First-principles data

DFT-HSE06 gives CuAuLi8 (I41/a) (-1% biaxial strain in the (001) plane) a density of states within about 0.4 eV of the Fermi level of 0.319 states/eV per atom.

DFT-HSE06 predicts that Sn3Pb3C4Ge2 (Pmm2) has a density of states within about 0.4 eV of the Fermi level of 0.105 states/eV per atom.

DFT-PBEsol predicts that CuGeO3 (copper germanate) (P2_1/c) (biaxially strained by +3% in the (001) plane) has a density of states within about 0.4 eV of the Fermi level of 0.479 states/eV per atom, an energy relative to the unstrained cell of 10.72 meV/atom and a mean in-plane stress, positive in tension of 5.465 GPa.

SOGGA gives Zr4ZnCdN (P-1) a density of states within about 0.4 eV of the Fermi level of 0.780 states/eV per atom.

DFT-r2SCAN predicts that ordered Nb3In0.25Al0.75 (Pmmm) (+0.75% uniaxial strain parallel to [010]) (remark: doubtful: the average over energy may be far from the value at the Fermi level itself, and can even change the other way) has a density of states within about 0.4 eV of the Fermi level of 1.119 states/eV per atom.

DFT (LDA) predicts that In2Al4N3As3 (Cm) has a density of states within about 0.4 eV of the Fermi level of 0.093 states/eV per atom.

rev-vdW-DF2 predicts that ordered MoReS0.5Se3.5 (Cm) (ε = +1.6% along [001], all other strain components zero) has a density of states within about 0.4 eV of the Fermi level of 0.195 states/eV per atom, an energy relative to the unstrained cell of 2.400 meV/atom and a uniaxial stress, positive in tension of 2.456 GPa.

DFT (LDA) gives MgMnSe2 (P4/mmm) (under an applied pressure of 5 GPa) (remark: not the ground state) a density of states within about 0.4 eV of the Fermi level of 0.468 states/eV per atom, a spin polarisation near the Fermi level of -30.54 %, a largest spin moment on one atom of 3.710 μB, a magnetocrystalline anisotropy (positive for an easy axis) of -0.015 meV/atom, a magnetocrystalline anisotropy per volume (positive for an easy axis) of -0.138 MJ/m³ and an orbital moment of the most magnetic element of 0.033 μB.

DFT-r2SCAN predicts that Mn3Fe3PdNi (Cmcm) (under an applied pressure of 3 GPa) has a density of states within about 0.4 eV of the Fermi level of 0.672 states/eV per atom, a spin polarisation near the Fermi level of -59.51 % and a largest spin moment on one atom of 3.557 μB.

SCAN+rVV10 gives Co4Pd4Pt5 (I4/m) a density of states within about 0.4 eV of the Fermi level of 0.759 states/eV per atom, a spin polarisation near the Fermi level of -25.42 % and a largest spin moment on one atom of 2.191 μB.

rVV10 gives C12H12Br4CuN2 (P-1) (under an applied pressure of 2 GPa) a density of states within about 0.4 eV of the Fermi level of 0.080 states/eV per atom.

DFT-r2SCAN predicts that VCoSi (Pnma) (applied [100]–[010] shear of +1.8%) has a density of states within about 0.4 eV of the Fermi level of 0.623 states/eV per atom, an energy relative to the unstrained cell of 2.036 meV/atom and a shear stress of 3.069 GPa.